crystal	system	method	remark	result
freestanding (010)-oriented ZrO2 thin film 4 cation layers thick, cut from the ferroelectric orthorhombic Pca2_1 phase	top and bottom surfaces each with 2 adsorbed H2O per 27 Å² cell, polar direction c	LDA on r2SCAN+rVV10 geometries	the same calculation in r2SCAN+rVV10 missed its lab check; the bare film is only metastable; it may have no barrier to the lower form; only metastable	E_ads per H2O on the clean slab (negative if exothermic) -1.980 eV
unsupported 8-cation-layer Hf0.5Zr0.5O2 (100) slab cleaved from the tetragonal P42/nmc phase	Miller indices referred to a 3.6 × 3.6 × 5.2 Å cell, alternating Hf and Zr planes, 3 O each replaced by 2 F per surface per 37 Å² cell	one-shot HSE06 on r2SCAN+rVV10 orbitals and geometries	not checked against measurements; the bare film is only metastable; it may have no barrier to the lower form; only metastable	formation energy of the F-substituted slab from the clean slab and HF with loss of H2O, per O replaced by 2 F (negative if favourable) -1.826 eV; ionization energy shift with respect to the bare film (referenced to the bulk band edge, average of both faces) 2.72 eV
unsupported 4-cation-layer HfO2 (001) slab cleaved from the tetragonal P42/nmc phase	2 O removed from each face of the 25 Å² slab cell with 2 F added for each one, indexed using cell edges of 3.6, 3.6 and 5.2 Å	r2SCAN on r2SCAN+rVV10 geometries	not checked against measurements; the film left that phase as it relaxed, and what it became depends on the search; the bare film is only metastable	formation energy of the F-substituted slab from the clean slab and HF with loss of H2O, per O replaced by 2 F (negative if favourable) -2.442 eV